formula	space group	theory	density of states within about 0.2 eV of the Fermi level [states/eV per atom]
layered perovskite Sr2MoO4	No. 139	GGA-PBE	0.354